Computed values

* oxygen vacancy in amorphous gallium–zinc oxide (Ga:Zn atomic ratio 1:1), simulation cell of 162 atoms, sample ID 5: HSE06 + transition-state theory with r2SCAN prefactors (remark: a learned potential made the glass; not checked against measurements; a lower path may be missing) log10 of the defect diffusion coefficient in cm²/s at 100 °C, with the Fermi level at the CBM and trapping at charge 0 -26.8, log10 of the defect diffusion coefficient in cm²/s at 200 °C, with the Fermi level at the CBM and trapping at charge 0 -21.3, log10 of the defect diffusion coefficient in cm²/s at 300 °C, with the Fermi level at the CBM and trapping at charge 0 -17.8, log10 of the defect diffusion coefficient in cm²/s at 400 °C, with the Fermi level at the CBM and trapping at charge 0 -15.3